Simulation summary

## Zr2Al4C5 in R-3m
r2SCAN results
heat of formation: -0.51 eV/atom

## CuCo₂VS₄ in Cmm2, orthorhombic
r2SCAN results
heat of formation: -0.69 eV/atom

## FeHPO₃ in P2₁, monoclinic
r²SCAN+U results
heat of formation: -1.70 eV/atom

## Na₂NiC₂ in P3̄m1, trigonal
r²SCAN+rVV10 results
heat of formation: 0.10 eV/atom

## AlPO₄ in C2, monoclinic
PBE results
heat of formation: -2.61 eV/atom
experiment: AlPO4 (phase not stated): formation enthalpy = -1733 kJ/mol (298 K)

## Pd₃Pb₂S₂ in Cmcm, orthorhombic
r2SCAN results
heat of formation: -0.48 eV/atom

## CaS₂O₆ in R3̄m, rhombohedral
HSE06 results
heat of formation: -1.85 eV/atom

## Li₂PtSn in F4̄3m, cubic
r2SCAN results
heat of formation: -0.69 eV/atom